transition-state theory on rev-vdW-DF2//r²SCAN+rVV10 predicts that the reaction SiH2Cl* + H* → SiH2* + HCl(g) (elimination from an adsorbed fragment; the group's Cl leaves with the other site's H) at two neighbouring atoms of a step's edge (Si-SiH2Cl and Si-H) on 2×1-reconstructed Si(001) with unrebonded SB steps, otherwise H-terminated (4.73 nm² cell) (remark: not checked against measurements; a lower path may exist; the products lie above the transition state) has a log10 k (k in s⁻¹) at 400 °C of -6.5, a log10 k (k in s⁻¹) at 600 °C of -2.1, a log10 k (k in s⁻¹) at 800 °C of 0.7 and a log10 k (k in s⁻¹) at 1000 °C of 2.7. transition-state theory on r²SCAN+rVV10 predicts that the reaction BCl3 → BCl2* + Cl* (dissociative adsorption) on fully dehydroxylated α-quartz SiO$_{2}$(0001) surface terminated by siloxane bridges (1.44 nm² cell) (remark: this method missed its lab check on barriers; may be largely strain) has a base-10 log of the elementary-step rate constant, in s⁻¹, from the adsorbed initial state at 300 °C of -19.4 and a base-10 log of the elementary-step rate constant, in s⁻¹, from the adsorbed initial state at 400 °C of -14.8. transition-state theory on rev-vdW-DF2//r²SCAN+rVV10 predicts that the reaction PH3(g) → PH2* + H* (dissociative adsorption) at the two atoms of one dimer (bare Ge and bare Ge) on clean Si(001)-2×1 (2.36 nm² cell) (remark: r2SCAN+rVV10 missed its lab check on barriers; the adsorbed state is at another site) has a log10[k(400 °C)/s⁻¹], starting from the adsorbed state of 4.9, a log10[k(600 °C)/s⁻¹], starting from the adsorbed state of 6.6, a log10[k(800 °C)/s⁻¹], starting from the adsorbed state of 7.7 and a log10[k(1000 °C)/s⁻¹], starting from the adsorbed state of 8.5.